- non-crystalline In-Zn oxide of metal composition In:Zn = 1:1, In atom (bonded to 6 O; 3.85 Å from the defect) at an O vacancy holding one H (charge +1; as H on metal; the missing O was bonded to 1 In and 2 Zn; nearest metals Zn at 1.8 Å, In at 2.1 Å, Zn at 2.4 Å, Zn at 3.4 Å and Zn at 3.5 Å): HSE06 on r2SCAN geometries (remark: such values missed their lab check, which had only other elements; a learned potential made the glass; the structure isn't a minimum in HSE06) ¹¹⁵In nuclear quadrupole coupling constant (C_Q) -201 MHz
- lone Sb ad-atom on Mo(100): transition-state theory on PBEsol (remark: the same calculation in r2SCAN+rVV10 missed its lab check on barriers) surface-diffusion hop rate per path, lowest-barrier direction, 25 °C 2.5e-10 s⁻¹, surface-diffusion hop rate per path, lowest-barrier direction, 100 °C 7e-06 s⁻¹, surface-diffusion hop rate per path, lowest-barrier direction, 250 °C 0.85 s⁻¹, surface-diffusion hop rate per path, lowest-barrier direction, 400 °C 560 s⁻¹
- pre-reaction complex of the gas-phase ligand exchange W(CH3)2F4 + Al(CH3)3 → W(CH3)3F3 + Al(CH3)2F, total electron spin 0: ωB97X-D3(BJ) S − ΣS(free reactants) at 298 K, 1 bar -169.9 J/(mol K), q_Hirshfeld (first reactant fragment) 0.29 e
- HfSiO4 [I41/amd], P on Si's site next to a vacancy of Si, charge 0, C1 symmetry, local vibrational mode: the 2nd highest of 2: PBEsol at r2SCAN's lattice (remark: its lab check passed, but had no case like this; may lie within the host's longitudinal optical band) harmonic wavenumber 1120 cm^-1
- ScAl [Pm-3m], free-standing 1.85 nm thick (111) film, 19 atomic layers, both faces Al-terminated, 300 K, current along [1-21]: PBEsol on rescaled r2SCAN geometries (remark: not checked against measurements) ballistic Landauer conductance per width 5.66 G₀/nm, ballistic electrical conductance divided by cross-section area 0.239 ×10¹⁵ S/m², specific ballistic conductance (G/A) divided by its bulk value 0.633, fraction of bulk conductivity at the same constant scattering time 0.337
- layer-ordered wurtzite AlN with all dopants in every second basal plane (Mg on 25% and Zr on 25% of all cation sites), fully relaxed Al24Mg12Zr12N48 supercell: LDA (remark: the same calculation in r2SCAN+rVV10 missed its lab check) piezoelectric coupling coefficient k_t^2 20.9 %
- NTa [#187], Sb incorporated on the N sublattice: PBEsol on r2SCAN geometries (remark: not checked against measurements) solution energy of Sb relative to bulk Sb and N2 11.05 eV
- cluster of 4 Au atoms on Si(111) with each top Si atom bonded to one CH3, lowest-energy structure found, unreacted with the surface: r2SCAN+rVV10 (remark: this method missed its lab check; may include a change of the surface itself; an atom lies within the surface; includes the cost of raising sunken adatoms to the surface; the intact adatom is only metastable; rests on an intact structure that is metastable against reacting with the surface) energy released per atom when isolated adatoms aggregate into the cluster (positive if exothermic) 1.34 eV, adatom detachment energy (one atom, final state an isolated adatom) 2.34 eV
- wurtzite GaN [P63mc], Rh on Ga's site, charge +1, spin 1/2, about C1 symmetry, nucleus: Rh with 4 N at 1.95 to 2.00 Å, part of the defect and with the most spin: r2SCAN on HSE06 geometries (remark: transition-metal guests' couplings missed their lab check; the orbital term is left out, and may be large) A_iso(¹⁰³Rh) 42.2 MHz, anisotropic ¹⁰³Rh hyperfine constant b (A∥ = a + 2b) 18.4 MHz
- pseudomorphic Al0.25Ga0.75N on GaN(0001), Al atom (bonded to 3 N at 1.81 Å; 2.4 Å from the defect's centre; 6.0 Å into the Al0.25Ga0.75N from the interface at the N face (000-1) of GaN) at an N vacancy (charge +3; 6.1 Å into the Al0.25Ga0.75N from the interface at the Ga face (0001) of GaN) in a stack: HSE06 (remark: one small model of the interface; the alloy is an ordered stand-in) ground-state intrinsic atomic orbital charge q_IAO of Al 1.12 e
- previously adsorbate-free (110) face of rutile-structure GeO2 loaded with 2.8 HF per square nanometer, 1.07 nm² surface cell: r2SCAN+rVV10 (remark: sensitive to the slab's thickness) mean Bader charge of added F bonded to 1 Ge -0.74 e, mean F-Ge bond length for added F bonded to 1 Ge 1.772 Å
- intermediate in the aqueous oxidation of the Si-Ge bond of Si(OH)3-GeH3 (a cluster model of SiGe) by H2O2 with HF, 3 further explicit waters, etchant at 1 mol/L, its parts already together, multistep oxidation; at this point: adduct: B3LYP-D4/C-PCM r(Si–Ge_leaving) 2.424 Å
- elementary step CH2CCH* → CHCCH* + H* at the Hf/N-terminated (100) surface of HfN: optB88-vdW//rev-vdW-DF2 (remark: the same calculation in rev-vdW-DF2 missed its lab check) E_a from the adsorbed reactant 1.20 eV
- bare α-Al2O3(1-102), ordered monolayer of the alcohol C12H26O (R-OH → RO* + H*, R = dodecyl, H* on a surface anion), 4.11 molecules per nm², 1 per cell: rev-vdW-DF2 (remark: this kind of calculation missed its lab check) molecular layer thickness, taken as the vertical distance from the uncoated surface's top atom to the layer's top atom, H not counted 12.2 Å
- short-circuited RuO2(100)/Hf0.5Zr0.5O2(001)/RuO2(100) capacitor with a polar Pca2_1 film and O-terminated electrodes, 8 cation planes thick, ordered alloy, rutile RuO2 strained to fit the film, abrupt single-domain model, polarization counted from cubic fluorite, with 1/2 O removed and 1/2 N added for each outermost cation at its top interface, at the bottom electrode: TASK on r2SCAN+rVV10 geometries (remark: the same calculation in r2SCAN+rVV10 missed its lab check; an electrode reconstructed; sensitive to spin; includes any change in the interface's bonding) n-type SBH difference between polarization states (away from minus toward the electrode) 2.03 eV
- initially bare α-MoO3(010) slab carrying 7.0 adsorbed HF per nm², 1.29 nm² surface cell: r2SCAN+rVV10 (remark: a rebuilt layer, which a real surface needn't reach; the slab may be too thin) mean Bader charge of lifted surface O bonded to 3 H from the added atoms, before modification -1.05 e, average Bader charge after modification on lifted surface O bonded to 3 added H -1.22 e
- glassy TiSi2O6, one HCl molecule, at one cell's bottleneck, in a ring of 2 Ti, 4 Si and 6 O atoms, centred 1.8 Å from the nearest atom of the undisturbed glass, closest contact H to O 2.14 Å: r2SCAN on r2SCAN+rVV10 geometries (remark: not checked against measurements; a learned potential made the glass; for the intact gas, which may also react with the glass; counted from a lower form of the glass) percolation barrier for diffusion through the glass, measured from the deepest site 1.86 eV
- TiTaN2 [I41/amd], F trapped at a vacancy of Ta, F next to 6 N and 2 Ta and 1 Ti, one Ti atom moved from its own site to a site of Ta: r2SCAN (remark: the real crystal is probably full of vacancies, unlike this ideal one) partial charge on fluorine from Bader analysis -0.73 e, V_Bader(F) 8.6 Å^3
- low-cristobalite SiO2(101) covered with OCH3 at an areal density of 4.9 nm⁻², surface O atom (bonded to Si, and to Al of the adsorbate; 1.3 Å below the adsorbate-free surface's top heavy atom) beside reacted AlMe2Cl (split into CH3AlCl (on O) and C2H6 (with CH3 from the slab, with no bond to the surface)), coverage 0.61 × 10¹⁴ cm⁻²: PBEsol ΔSCF on r2SCAN+rVV10 geometries (remark: its lab check passed, but had no case like this; other products may be lower) E_B(O 1s) (adsorbate-free surface E_vac = 0, calibrated to one experimental line) 535.75 eV, O 1s binding energy shift relative to the substrate peak -1.11 eV
- glassy ZrSiO4, one Ar atom, at one cell's bottleneck, in a ring of 3 Zr, 4 Si and 7 O atoms, centred 1.46 Å from the nearest atom of the undisturbed glass, closest contact Ar to O 2.47 Å: PBE0-D3(BJ) on r2SCAN+rVV10 geometries (remark: not checked against measurements; a learned potential made the glass; bonds of the glass change) activation energy for permeation, from the gas phase to the top of the easiest path through the glass 2.93 eV, percolation barrier for diffusion through the glass, measured from the deepest site 3.00 eV
- Si-H cleavage reaction between the NH2O⁻ anion and the native oxide layer on Si in aqueous media (cluster model: Si(OSiH3)(SiH3)2-H), 3 added explicit waters, c(etchant) = 1 mol/L, along the associative path: r2SCAN-D4/SMD//B3LYP-D4 (remark: this method missed its lab check; the change with temperature is unreliable) log10 of the Eyring rate constant per bond (s⁻¹) at 80 °C and 1 M etchant 4.3
- HfO4Zr [#7], Al-Al pair (Al(Hf)–Al(Zr)), polar orthorhombic polymorph, (001) planes occupied alternately by hafnium and zirconium, defect with net charge -1, electron spin 1/2 and symmetry close to C1: PBEsol on HSE06 geometries (remark: this charge is never the stable one) net unpaired spin on all aluminum atoms combined -0.01 electrons, net unpaired spin on all hafnium atoms combined -0.01 electrons, net unpaired spin on all oxygen atoms combined 1.02 electrons, net unpaired spin on all zirconium atoms combined -0.01 electrons
- wet-etch reaction in which liquid water breaks the Si-Si bond of silicon modeled as a Si(SiH3)F2-SiH3 cluster, 1 M etchant, no further explicit water, direct path not via an adduct: ωB97M-V/SMD//B3LYP-D4 (remark: this method missed its lab check) E_elec(RC) rel. to isolated reactants -17.6 kJ/mol, electronic energy of the transition state relative to the separated reactants (Si-O forms, Si-Si breaks and H transfer) 112.9 kJ/mol, electronic energy ΔE of the product complex referenced to the free reactants -128.8 kJ/mol
- otherwise unpassivated Ge(001)-(2×1), reaction BCl2* → BCl* + Cl* (decomposition of an adsorbed fragment; the group's Cl moves to a surface Ge atom that is three or more bonds from its site, and its B atom bonds to a surface Ge atom that is bonded to its site) at neighbouring atoms of two dimers in one row (Ge-BCl2 and Ge-Cl), 2.56 nm² surface cell: transition-state theory on rev-vdW-DF2//r2SCAN+rVV10 (remark: r2SCAN+rVV10 missed its lab check on barriers) log₁₀ of the first-order rate constant for barrier crossing at 300 °C, in s⁻¹ 4.6, log₁₀ of the first-order rate constant for barrier crossing at 400 °C, in s⁻¹ 5.7, log₁₀ of the first-order rate constant for barrier crossing at 500 °C, in s⁻¹ 6.6
- homogeneous gas-phase protolytic reaction between InCl3 and CH3CH2OH producing In(CH3CH2O)Cl2 and HCl: collision-limit rate theory on CCSD(T)//ωB97X-D3(BJ) (remark: the same calculation in ωB97M-V missed its lab check on rates; no saddle was found, and the real rate may be far lower) upper limit to log₁₀ k at 100 °C (high-pressure limit, k in cm³ molecule⁻¹ s⁻¹) -19.6, upper limit to log₁₀ k at 200 °C (high-pressure limit, k in cm³ molecule⁻¹ s⁻¹) -17.6, upper limit to log₁₀ k at 300 °C (high-pressure limit, k in cm³ molecule⁻¹ s⁻¹) -16.3, upper limit to log₁₀ k at 400 °C (high-pressure limit, k in cm³ molecule⁻¹ s⁻¹) -15.3
- reaction NiCp(NO)* → Ni(cyclo[CCHCHCHCH])(NO)* + H* on Si-terminated NiSi2(111) precovered with 7.8 H per nm², surface cell area 1.15 nm²: harmonic transition-state theory on RPBE//rev-vdW-DF2 (remark: the surface itself rearranges; the layer rearranges into a higher form than its reference, and a lower one may exist; may be too fast, as any rise to the separated fragments isn't counted) decadic logarithm of the reactive sticking coefficient at 300 °C in the absence of blocking by the layer -26.9
- GaSb [#216], PKA on the Ga sublattice, 144-atom simulation box at 0 K, 4 bonded Sb neighbours, knock-on along [-1 0.15 0.55] at 46° to the direction towards one of them, Sb atom 4.9 Å forward along the recoil axis and 1.2 Å off it: r2SCAN molecular dynamics (remark: not checked against measurements; the atoms were still rearranging at a trajectory's end) stored energy E_stored of the relaxed displacement damage from a primary knock-on atom of 24.8 eV 1.40 eV
- polar o-ZrO2 with 12.5% of the cations replaced by Gd and 3.12% of the O sites left vacant as compensation, film constrained in plane to the (001) net of the polar phase, biaxially strained by 0%, own lowest-energy orientation, alloy modeled by one Zr28Gd4O62 SQS: r2SCAN (remark: not checked against measurements) short lattice constant of the pseudocubic cell 5.122 Å, pseudocubic lattice parameter b_pc, with a_pc ≤ b_pc ≤ c_pc 5.180 Å, longest edge of the pseudocubic cell 5.309 Å
- Si-on-Mo substitution at the tetragonal-MoSi2(110)/α-quartz-SiO2(0001) coincidence interface, O-terminated on the SiO2 side, most stable site, antisite density one per 1.59 nm², cells matched 9:7 at the surfaces, in-plane twist 19°, SiO2 strains 4.4% and 4%: r2SCAN (remark: an idealized interface, with no sites tried inside the SiO2; the partner has distorted) d_min(Si-Si) from the antisite atom 2.46 Å, closest Si-Mo contact of the antisite atom 2.60 Å, closest Si-O contact of the antisite atom 3.12 Å, Bader charge on the Si antisite atom -0.05 e, Voronoi volume at the Si antisite site 16.2 Å^3
- AlN(10-10) passivated with OH on Al and H on N, one on each top-layer atom, reaction O-H* + WF6 → O-WF5* + HF (first ligand exchange), 0.93 nm² surface cell: rev-vdW-DF2//r2SCAN+rVV10 (remark: r2SCAN+rVV10 missed its lab check on barriers) apparent activation energy (TS relative to the separated reactants) -0.65 eV, reverse barrier from the adsorbed products 0.38 eV
- GaAlSb2 [P-4m2], Pb on Al's site, an ordered alloy: r2SCAN+rVV10 with HSE06 band edges (remark: spin-orbit coupling matters here, and is left out; this method missed its lab check) (+/0) CTL above the VBM 0.96 eV, (+/0) CTL below the CBM 0.14 eV
- amorphous In-Ga oxide (In:Ga = 2:1), In atom (with a share of the trapped electrons; neighbours O at 2.21, 2.25, 2.31, 2.35 and 2.40 Å; nearest metal In at 2.84 Å; 5.91 Å from the defect) at interstitial H (charge -1; as a hydroxyl; nearest metals In at 2.5 Å, In at 2.6 Å, In at 2.7 Å, Ga at 2.8 Å and Ga at 3.1 Å): r2SCAN (remark: not checked against measurements; a learned potential made the glass; metals trap two of the electrons, and in HSE06 such forms are almost never as stable as charge +1; includes a lasting rearrangement of the glass; without the cell's charged background, about 0.2 eV higher per unit of positive charge; with the core hole its sign may differ) ΔE_B(In 1s, initial state) with respect to the pristine-film In average 0.35 eV, initial-state contribution to the In 1s binding energy shift, referenced to the same atom with no defect present 0.12 eV